1. Si-Si cleavage reaction between F⁻(aq) and the Si(OH)3-SiH3 cluster model of silicon, extra explicit waters: 4, etchant: 1 M, mechanism: associative: ωB97M-V/C-PCM//B3LYP-D4 (remark: this method missed its lab check) ΔG(separated reactants → product complex) at 25 °C -98.8 kJ mol⁻¹